Computed values

Within DD-r²SCAN, interstitial H next to interstitial H in monoclinic HfO2 in P21/c (net spin 0 μB at charge +2 and 1 μB at charge +1) (remark: one charge is never the lowest (negative U); the pair isn't bound at some charges) is found to have an E(+2/+1) - E_VBM of 5.84 eV and an E_CBM - E(+2/+1) of 0.74 eV.

the gas-phase ion-pair formation e⁻ + Rh(OMe)3 → Rh(OMe)2⁻ (rearranged) + OCH3⁺ (rearranged) + e⁻ was studied in r²SCAN-D4//ωB97X-D3(BJ) (remark: not checked against measurements), where its thermochemical reaction threshold ΔE(0 K) equals 8.29 eV.

The band of the Si-H stretch of SiH2 bonded to two Si (the lower in wavenumber of 2 such; one mode per cell) at the reacting site before the step Cl* + H* → HCl(g) (with one atom from each of two neighbouring top atoms that aren't dimerised (SiH-Cl and SiH-H); each site atom also has an outer H) on otherwise H-covered Si(001)-2×1 (2.4 nm² cell) was studied in DFT (PBEsol), where its harmonic vibrational wavenumber ν̃ equals 2084 cm⁻¹.

Within optB88-vdW//r²SCAN+rVV10, bis(ethylcyclopentadienyl)ruthenium adsorbed on a full inhibitor layer of butanal (bound by butanal → C4H7O* + ½ H2; 4.0 per nm²) on bare W(110) (1.48 nm² cell) (remark: not checked against measurements) is found to have an adsorption energy for molecular (undissociated) adsorption, negative if favorable of -0.88 eV.